When the zirconium ruthenium aluminum carbide Zr4RuAlC2 (space group No. 187) is calculated with PBEsol+DMFT, the largest long-lived d-shell local moment in the paramagnetic state is 0.171 μB, the maximum short-time (τ = 0) d-shell moment is 1.499 μB and the quasiparticle mass enhancement 1/Z is 1.081. We ran PET-OMAD-S (machine-learned potential) on HfTiNbSn (space group P4mm) (+0.8% biaxial strain in the (001) plane) and found that its E_strained − E_unstrained is 1.394 meV/atom and its average in-plane stress (tensile positive) is 1.467 GPa.